* β-lithium nitride, (10-10) in-plane biaxial strain of +2.25%, no out-of-plane cell relaxation: GGA-PBE calculated E_gap 1.2 eV [measured: unstrained Li3N (P6/mmm): band gap 2.2 eV (300 K)]
* C3N4Ni [I-42m], under 4 GPa pressure: r²SCAN calculated E_gap 0.0 eV
* trigonal GST, under 3 GPa pressure: PBE0 (remark: doubtful: the run may have ended in a false, metastable or unconverged electronic or spin state) calculated E_gap 0.5 eV [measured: Ge2Sb2Te5 (hexagonal, P-3m1) at ambient pressure: optical gap 0.5 eV]
* AlN3Y2 [Immm]: HSE calculated E_gap 1.6 eV